SrCa3Si8 (C222), -1.2% uniaxial strain along [010] by PBE+D3(BJ) -> average DOS within approximately ±0.4 eV of the Fermi level 0.285 states/eV per atom
PdRuNi2Ge2Si2 (Pm), at 20 GPa by optB88-vdW -> average DOS within approximately ±0.4 eV of the Fermi level 0.239 states/eV per atom
Pb5Ge11 (P3m1), (0001) biaxial strain, ε = +1% by LDA (remark: doubtful: the k-mesh, or the interpolation on it, may be too coarse) -> average DOS within approximately ±0.4 eV of the Fermi level 0.217 states/eV per atom
Ta7ZrC8 (I4/mmm), (001) biaxial strain, ε = -2.4% by PBEsol (remark: doubtful) -> average DOS within approximately ±0.4 eV of the Fermi level 0.287 states/eV per atom
Mo3VS4Se4 (P3m1), +1% biaxial strain in the (0001) plane by LDA -> average DOS within approximately ±0.4 eV of the Fermi level 0.206 states/eV per atom, spin polarization P close to the Fermi level -6.58 %, highest spin magnetic moment among all atomic sites 0.343 μ_B
Fe17Sc2C3 (R-3m), +1.2% [0001] uniaxial strain by revPBE -> average DOS within approximately ±0.4 eV of the Fermi level 1.010 states/eV per atom, spin polarization P close to the Fermi level -7.52 %, highest spin magnetic moment among all atomic sites 2.350 μ_B
Cr3GeO8 (Pmmm) by LDA -> average DOS within approximately ±0.4 eV of the Fermi level 0.357 states/eV per atom, spin polarization P close to the Fermi level 91.18 %, highest spin magnetic moment among all atomic sites 2.034 μ_B
W3Ti5C4 (R3m), (0001) biaxial strain, ε = -1% by PBEsol -> average DOS within approximately ±0.4 eV of the Fermi level 0.672 states/eV per atom, strain energy 3.352 meV per atom, average in-plane stress (tensile positive) -4.167 GPa
CsW2O6 (Fd-3m) by PW91 -> average DOS within approximately ±0.4 eV of the Fermi level 0.506 states/eV per atom
Al7Co4Ir (Pmmm), (001) biaxial strain, ε = +1% by PBE -> average DOS within approximately ±0.4 eV of the Fermi level 0.644 states/eV per atom, strain energy 3.210 meV per atom, average in-plane stress (tensile positive) 3.476 GPa
SnCdCuO3 (P4mm) by LDA -> average DOS within approximately ±0.4 eV of the Fermi level 0.238 states/eV per atom
Fe2Ta (P63/mmc) by PBEsol -> average DOS within approximately ±0.4 eV of the Fermi level 1.290 states/eV per atom, spin polarization P close to the Fermi level -10.39 %, highest spin magnetic moment among all atomic sites 1.406 μ_B
Ru6ThLaB4 (P6/mmm) by r2SCAN -> average DOS within approximately ±0.4 eV of the Fermi level 0.643 states/eV per atom
As3AlB2N6 (Amm2) by vdW-DF (remark: doubtful) -> average DOS within approximately ±0.4 eV of the Fermi level 0.252 states/eV per atom
SnRu2Sr3O9 (Cmmm), (001) biaxial strain, ε = -0.75% by PBEsol -> average DOS within approximately ±0.4 eV of the Fermi level 0.349 states/eV per atom, spin polarization P close to the Fermi level -11.38 %, highest spin magnetic moment among all atomic sites 1.336 μ_B
ReW3O12 (Pmm2) by PBE -> average DOS within approximately ±0.4 eV of the Fermi level 0.143 states/eV per atom